Simulation summary

Formula; Space group; System; Method; Remark; Result
Ga3AlSb2As2; Amm2; (1,1) superlattice; r2SCAN; -; enthalpy of formation -0.33 eV per atom
InGaTe2; -; 2D slab, untwisted bilayer, Te facing a hollow of the other layer; PBE0+D3(BJ)-ATM; -; calculated minimum direct band gap 2.193 eV
Zr2Sn2S4SeTe3; Cm; 1 + 1 superlattice; r2SCAN; doubtful: it includes the strain energy of another functional's geometry; enthalpy of formation -0.89 eV per atom
InGaSe2; -; 2D slab, bilayer, 180° twist, Se on top of Se; PBE+D3(BJ); doubtful; E_vac − E_CBM 4.58 eV
TaSnS2; P6_3/mmc; -; PBEsol; -; enthalpy of formation -0.95 eV per atom
GaS (gallium(II) sulfide); -; 2D slab, bilayer, parallel stacking, S over S; PBE+D3; -; VBM depth below vacuum 5.88 eV
HfZrTi2N2; P2_1; (2,2) superlattice; vdW-DF-cx; -; mean atomic volume 13.9 Å³ per atom
Y2HfTiC8; Pmmm; 2 + 2 superlattice; PBE; -; density of states within about 0.4 eV of the Fermi energy 0.233 states/eV per atom